DFT results

compound  space group  functional  result
Li₆PdBr₆Cl₂  I4/mmm  DFT (r2SCAN)  density 3.63 g/cm³; energy above competing phases 50 meV/atom; cohesive energy 3.13 eV/atom
TaBeBC  P4/nmm  DFT-PBE  volume 9.1 Å³/atom
RbK₂VO₄  Ccc2  DFT (r2SCAN)  volume 18.5 Å³/atom
KAgAu2Se2  C2/m  hybrid DFT (HSE06)  energy of formation -0.52 eV/atom